DFT results

white tin (Sn), mu star: 0.09 / linear response in PBEsol with spin-orbit coupling / electron-phonon coupling λ with spin-orbit coupling 0.76